amorphous HfO2 with 6.7 OH per 100 Å² of surface, reaction Hf(NMe2)4 → HfC8H24N4(H)* (in which the surface's O-H bond parts, with what it took from the surface in brackets; Hf(NMe2)4 = tetrakis(dimethylamido)hafnium) at a full inhibitor layer of imidazole (bound by imidazole + OH* → C3H3N2* + H2O; 3.3 per nm²), less one molecule per cell,, 1.19 nm² surface unit cell by r2SCAN+rVV10 (remark: not checked against measurements; one patch of a glass that a learned potential made) => reaction energy with the products still adsorbed, referenced to the separated reactants -2.14 eV